## Ti₂Nb₂CN₃ (space group P4/mmm), (110) slab, 10.8-Å-thick slab
HSE results
remark: doubtful: it includes the strain energy of another functional's geometry
surface energy: 1.4 J/m²

## Sc₃Au₂Cu (space group P4/mmm), (110) slab, 11.7-Å-thick slab
rev-vdW-DF2 results
remark: doubtful: it includes the strain energy of another functional's geometry
surface energy: 1.4 J/m²

## In2GaP2As (space group P-3m1), (10-10) surface, 9.9 Å film
GGA-PBEsol results
surface energy: 0.4 J/m²

## TiMoAl₂ (space group Imm2), (010) slab, 6.3-Å-thick slab
PET-OMat-S (machine-learned potential) results
surface energy: 1.8 J/m²

## RbAuSe (space group Cmcm), (100) slab, 6.8-Å-thick slab
GGA-PBEsol results
surface energy: 0.2 J/m²

## Sr₂CaAg₃ (space group P3̄m1), (101̄0) slab, 13.9-Å-thick slab
GGA-PBEsol results
surface energy: 0.7 J/m²

## Sr2PtI (space group P21/m), (001) surface, 9.0 Å film
MACE-MPA-0 (machine-learned potential) results
surface energy: 0.1 J/m²

## CaAg₂Ga (space group Pnma), (100) slab, 3.9-Å-thick slab
r²SCAN results
surface energy: 0.9 J/m²

## LaIrGe2Si (space group I4mm), (100) surface, 8.8 Å film
r2SCAN+SOC results
surface energy: 1.1 J/m²

## ordered PtGe₀.₅Si₀.₅ (space group Pmc2₁), (100) slab, 9.1-Å-thick slab
HISS results
remark: doubtful: it includes the strain energy of another functional's geometry
surface energy: 1.5 J/m²

## NbWMo2 (space group F-43m), (110) surface, 6.7 Å film
HISS results
remark: doubtful: it includes the strain energy of another functional's geometry
surface energy: 3.6 J/m²

## AuCu₃In (space group Imma), (100) slab, 8.2-Å-thick slab
PET-MAD-S 1.6 (machine-learned potential) results
surface energy: 1.2 J/m²

## HfCoAl₂ (space group Cmcm), (001) slab, 9.9-Å-thick slab
r²SCAN results
surface energy: 2.2 J/m²

## YNbSn (space group P4/nmm), (100) surface, 4.2 Å film
r²SCAN results
surface energy: 1.5 J/m²

## HfTi₅Ga₆ (space group Immm), (001) slab, 17.9-Å-thick slab
GGA-PBEsol results
surface energy: 1.7 J/m²

## In5GaSb6 (space group C2), (100) surface, 20.5 Å film
r2SCAN+D4 results
surface energy: 0.5 J/m²

## Zr₄RhGa (space group I422), (100) slab, 6.6-Å-thick slab
HSE12 results
remark: doubtful: it includes the strain energy of another functional's geometry
surface energy: 1.9 J/m²

## Mg₂LaZn₂ (space group I4/mmm), (100) slab, 6.5-Å-thick slab
HSE12 results
remark: doubtful: it includes the strain energy of another functional's geometry
surface energy: 1.0 J/m²

## V₃W₃Mo (space group P1̄), (100) slab, 9.2-Å-thick slab
r2SCAN+SOC results
remark: doubtful: it includes the strain energy of another functional's geometry
surface energy: 3.6 J/m²

## In₄GaAs₂Sb₃ (space group Imm2), (010) slab, 8.9-Å-thick slab
r²SCAN results
surface energy: 0.5 J/m²

## CsCrSe₂ (space group R3̄m), (112̄0) slab, 7.7-Å-thick slab
MACE-MPA-0 (machine-learned potential) results
surface energy: 0.2 J/m²

## Hf₅NbRu₄ (space group P4/mmm), (110) slab, 9.1-Å-thick slab
r2SCAN+rVV10 results
surface energy: 2.6 J/m²

## ScPtIn₂ (space group I4/mmm), (100) slab, 4.5-Å-thick slab
r²SCAN results
surface energy: 1.0 J/m²

## Zr₄RuRh (space group P4/mmm), (101) slab, 6.2-Å-thick slab
r²SCAN results
surface energy: 1.9 J/m²